DFT results

compound  symmetry  functional  remark  E_f [eV atom⁻¹]
MgZn₄S₂Se₃  R3m, No. 160  r2SCAN+rVV10  -  -1.03
CsLaTe₂  R3m, No. 160  revTPSS  doubtful: it includes the strain energy of another functional's geometry  -1.53
Sr3Al2S6  I4/mmm  LAK  doubtful: it includes the strain energy of another functional's geometry  -1.82
TaNi₂P₂  P-3m1, No. 164  mBEEF  -  -0.57
CsPbCO₃F  P-6m2, No. 187  RPA@r2SCAN  -  -1.90
BaCu  P6₃/mmc, No. 194  vdW-DF3-opt2  -  -0.09
Fe₂CrCSn  P4/mmm, No. 123  r²SCAN  -  0.15
K₃Na₃O₂S  Cm, No. 8  MACE-MPA-0 (machine-learned potential)  -  -1.11
Sn₂ZrF₈  C2/m, No. 12  vdW-DF3-opt1  -  -3.03
CaCu₂Ga₃  P6/mmm, No. 191  DFT-LDA  -  -0.35
Ni₃In₂Te₂  R-3m, No. 166  GGA-PBEsol  -  -0.16
KAgSe  P6₃/mmc, No. 194  BEEF-vdW  -  -0.73
MgZr₃  P6₃/mmc, No. 194  r²SCAN  -  0.05
Nb₂Zr₄B₃C  C2, No. 5  TM  -  -0.47
CaAl₂As₂  R-3m, No. 166  PET-OMAD-S (machine-learned potential)  -  -0.66
Cu₂Pb₃Se₂Te₃  R3m, No. 160  DFT-LDA  doubtful: it includes the strain energy of another functional's geometry  -0.14
Zr₆Cr₃CuIr₂  Cmmm, No. 65  r²SCAN  -  -0.28
dicalcium diarsenate  P-1, No. 2  r2SCAN+rVV10  -  -2.33
Au₂ZnSiSe₄  I-4, No. 82  GGA-PBEsol  -  -0.22
TiAuIn  P63/mmc  r2SCAN+rVV10  -  -0.32
CdHgZn₂Te₄  P-42m, No. 111  DFT-LDA  -  -0.33
RuNiAg₂  Fm-3m, No. 225  PET-OMat-S (machine-learned potential)  -  0.64
V₄CuZn  P4/mmm, No. 123  PET-OMat-S (machine-learned potential)  -  0.02
In₇AlSb₈  R3m, No. 160  r²SCAN  -  -0.24
Ba2NiZnAs2  P-6m2  r2SCAN+rVV10  -  -0.86
CsKAsF6  P3m1  GGA-PBEsol  -  -2.43
Cd2InN  P63/mmc  HSE  doubtful: it includes the strain energy of another functional's geometry  0.49
Ru₂PtNi  Pmm2, No. 25  MACE-MPA-0 (machine-learned potential)  -  0.01
LaAsTe  P4/nmm  AM05  -  -1.23
Ag₃AuTe₂  R32, No. 155  DFT-LDA  doubtful: it includes the strain energy of another functional's geometry  0.16
Pd₃Au₃Cu₃In₂Sn  P-1, No. 2  PET-MAD-S 1.6 (machine-learned potential)  -  -0.23
manganese(II) carbodiimide  R-3m, No. 166  PET-OMat-S (machine-learned potential)  -  -0.10